Simulation summary

We ran DFT-r2SCAN on Eu3Y(PO4)4 [Cm] and found that its net spin moment is 0.75 μB per atom.

When Fe3Ni12Zn [No. 123] is calculated with DFT-r2SCAN, the net spin moment is 1.07 μB per atom.

We ran r²SCAN+U on NaCu2UI8 [P-1] and found that its net spin moment is 0.00 μB per atom.

We ran DFT-r2SCAN on YVGe3 [No. 194] and found that its net spin moment is 0.00 μB per atom.

When PuNiP [No. 194] is calculated with DFT-r2SCAN, the net spin moment is 1.68 μB per atom.

When NaNiMnTe3 [No. 11] is calculated with DFT-r2SCAN, the net spin moment is 0.43 μB per atom.

When Sc4AuZnC2 [No. 187] is calculated with DFT-r2SCAN, the net spin moment is 0.03 μB per atom.

We ran r²SCAN+rVV10 on C16H20Mo6N6NiO22 [No. 2] and found that its net spin moment is 0.03 μB per atom.

We ran r²SCAN+rVV10 on Cs3Ca2NpSe6 [C2/m] and found that its net spin moment is 0.00 μB per atom.

We ran r²SCAN+U+rVV10 on Cs3W2OCl10 [No. 139] and found that its net spin moment is 0.00 μB per atom.

We ran DFT-r2SCAN on chalcopyrite copper iron sulfide and found that its net spin moment is 0.00 μB per atom.

When Sc2Ir2O7 [No. 227] is calculated with DFT-r2SCAN, the net spin moment is 0.18 μB per atom.

When Li4Fe2Ti3V3O16 [No. 1] is calculated with r²SCAN+U, the net spin moment is 0.18 μB per atom.

We ran DFT-r2SCAN on Mn4SbSe8 [No. 166] and found that its net spin moment is 1.15 μB per atom.

When Mn2V4O9 [C2/c] is calculated with r²SCAN+U, the net spin moment is 1.07 μB per atom.

When Mg2ScCl6 [No. 2] is calculated with r²SCAN+rVV10, the net spin moment is 0.11 μB per atom.

We ran DFT-r2SCAN on UCrGa2 [No. 11] and found that its net spin moment is 0.00 μB per atom.

When Cr2B (dichromium boride) [No. 70] is calculated with DFT-r2SCAN, the net spin moment is 0.00 μB per atom.

We ran r²SCAN+U on RbNpTiO5 [No. 15] and found that its net spin moment is 0.25 μB per atom.

We ran DFT-r2SCAN on Sc6SeS3 [No. 11] and found that its net spin moment is 0.07 μB per atom.

When PaHSeBr [R3m] is calculated with r²SCAN+rVV10, the net spin moment is 0.25 μB per atom.

We ran DFT-r2SCAN on Y4CoZn [No. 15] and found that its net spin moment is 0.00 μB per atom.

When C10H10CuN2O4 [P-1] is calculated with r²SCAN+rVV10, the net spin moment is 0.00 μB per atom.

When CsSrMoF6 [Imma] is calculated with r²SCAN+U, the net spin moment is 0.33 μB per atom.